With EAM (force field), we obtain for Cu7Pt4Co (No. 10) an incompressibility of 167 GPa.
With HSE06 hybrid DFT, we obtain for a (001) film of Au2Cu3Al2 (about 13 Å thick (on the ordered crystal's own axes), with In for the outermost Al) a N(E) within ~0.2 eV of EF of 0.250 states/eV per atom.
With r²SCAN+rVV10, we obtain for a manganese atom occupying a silicon lattice site in 3C-SiC (substituted fraction x = 1/16) (remark: doubtful: it includes the strain energy of another functional's geometry) a substitution energy E_sub of 2.93 eV.
Calculations on a europium atom occupying a strontium lattice site in La4Sr (No. 139) (substituted fraction x = 1/5) with DFT (PBEsol) yield a substitution energy E_sub of -0.16 eV.
Calculations on Hf3Zr5In2Bi2 (Imm2) with r2SCAN meta-GGA yield a N(E) within ~0.4 eV of EF of 0.694 states/eV per atom and an excess enthalpy over a mechanical mixture of Cmmm Hf4InBi and Cmmm Zr4InBi of 2.300 meV atom⁻¹.
Calculations on Sc4CoCu3 (P4/mmm) with r2SCAN meta-GGA yield a ΔEf of -0.30 eV/atom.
With PET-OMAD-S (machine-learned potential), we obtain for Ga6NSb3As2 (No. 6) a highest Gamma-point phonon wavenumber of the calculated cell of 519.8 cm⁻¹.
With r²SCAN+D3(BJ)-ATM, we obtain for a neutral Sn vacancy in Rh5Sn (Cmmm) (36-atom cell) a N(E) within ~0.4 eV of EF of 1.202 states/eV per atom.
Calculations on Cu2BaSi (No. 59) with HSE12s yield a N(E) within ~0.4 eV of EF of 0.275 states/eV per atom.
Calculations on a (101) film of CaCu4Zn2 (about 8 Å thick (on the ordered crystal's own axes)) with r2SCAN meta-GGA yield a N(E) within ~0.2 eV of EF of 0.407 states/eV per atom.
With optPBE-vdW, we obtain for a neutral vacancy on the antimony sublattice in Ga4PAs2Sb (No. 6) (32-atom cell, chemical potentials of the pure elements) (remark: doubtful: it includes the strain energy of another functional's geometry) a defect formation energy of 1.32 eV.
With MACE-MPA-0 (machine-learned potential), we obtain for NbTiPbBaO6 (No. 139) an incompressibility of 159 GPa.
Calculations on the (111) RhIr3 surface (No. 221) (thickness t = 17.6 Å) with r²SCAN+SOC (remark: doubtful: it includes the strain energy of another functional's geometry) yield a surface energy γ of 2.43 J m-2.
Calculations on SrLaCuS3 (Cmcm) with DFT (PBEsol) yield a threshold energy for strong absorption (10 per micrometer) of 2.788 eV, a power reflection coefficient at 589 nm of 26.20 %, a 589 nm refractive index of 3.090, an absorption index k at 589 nm of 0.146, a 193 nm refractive index of 2.191 and an absorption index k at 193 nm of 1.719.
Calculations on the (110) InRh5Ta4 surface (No. 123) (thickness t = 8.1 Å) with TM (remark: doubtful: it includes the strain energy of another functional's geometry) yield a surface energy γ of 2.79 J m-2.
With r²SCAN+SOC, we obtain for the (100) Cu2GdGe2 surface (No. 139) (thickness t = 6.0 Å) a N(E) within ~0.2 eV of EF of 0.479 states/eV per atom, a largest on-site spin moment of 6.943 Bohr magnetons and a maximum magnitude of the site-projected orbital moment of 0.009 Bohr magnetons.
Calculations on the (11-20) Au6PdBa2Si surface (No. 166) (thickness t = 9.9 Å) with r²SCAN+SOC (remark: doubtful: it includes the strain energy of another functional's geometry) yield a surface energy γ of 0.69 J m-2.
Calculations on neutral hydrogen at an interstitial site in NbMo2VSe8 (No. 187) (36-atom cell, chemical potentials of the pure elements) with PET-OMat-S (machine-learned potential) (remark: doubtful: it includes the strain energy of another functional's geometry) yield a defect formation energy of -0.08 eV.
With PET-OMat-S (machine-learned potential), we obtain for Au substituting for Be in Be2Zn2STe3 (P-4m2) (1 in 8) a substitution energy E_sub of 1.05 eV.
With DFT (PBEsol), we obtain for a molybdenum atom occupying a sulfur lattice site in GaS (No. 166) (substituted fraction x = 1/14) a total magnetic moment per cell of 2 Bohr magnetons and a largest on-site spin moment of 2.263 Bohr magnetons.
Calculations on the (001) surface of ScHfZr2 (Pnma) (19.2 Å film) with r²SCAN+SOC (remark: doubtful: it includes the strain energy of another functional's geometry) yield a surface energy γ of 1.83 J m-2.
With r2SCAN meta-GGA, we obtain for GaAl4N3As2 (No. 1) an average electron effective mass of 0.32 m_e.
Calculations on Ti3TaGa2N2 (P3m1) with r²SCAN+rVV10 yield a N(E) within ~0.4 eV of EF of 0.418 states/eV per atom.
With r²SCAN+D3(BJ), we obtain for Zr5P2Se4 (No. 12) a unit-cell parameter a of 6.381 Å, a unit-cell parameter b of 3.684 Å and a unit-cell parameter c of 19.45 Å.